Hf3TiSe8 [R-3m, no. 166], nanosheet, 2 ML
functional: vdW-DF3-opt1
E_vac − E_CBM: 5.45 eV

KLiMgO2 (110) surface [C2/m, no. 12], d_slab = 9.5 Å
functional: DFT (LDA)
E_vac − E_CBM: 1.99 eV